TiB2 (titanium diboride) (P6/mmm, #191), Cl bound to the B vacancy, Cl next to 3 B and 6 Ti
functional: DFT (r2SCAN)
shortest Cl-B distance: 2.02 Å
shortest Cl-Ti distance: 2.42 Å
distance of Cl from the nearest ideal B site (a vacated one): 0.00 Å